Formula  System  Functional  Remark  Result
dissociative ionization of gaseous YH2 into YH + H⁺ + 2 e⁻ by electron impact  -  ωB97M-V//ωB97X-D3(BJ)  not checked against measurements  reaction threshold energy from thermochemistry at 0 K 16.03 eV
reaction of H2O2 with GeH(OH)(GeH3)2 in water to give H2O and GeH(OH)(GeH3)(OGeH3)  undissociated solutes at 1 mol L⁻¹ in pure water, no explicit solvent molecules  PBE0-D3(BJ)/SMD//B3LYP-D4  checked against only a few measurements  free energy of reaction ΔGr (T = 25 °C) -350.6 kJ mol⁻¹
In1 P1  Gd at the In position (Gd_In), neutral defects at 1e20 cm⁻³  HSE06 (partly with r²SCAN force constants) + T-matrix and Boltzmann transport  the same calculation in r2SCAN missed its lab check  decrease in the lattice contribution to the thermal conductivity at room temperature 63 %; extra thermal resistivity at room temperature 23 m K/kW
single Ge_Si defect 4.4 Å beneath the Si-terminated t-MoSi2(112) surface  -  BEEF-vdW on rescaled rev-vdW-DF2 geometries  the same calculation in rev-vdW-DF2 missed its lab check on pure metals  energy to replace one silicon atom with germanium using the elemental solids as reservoirs 0.69 eV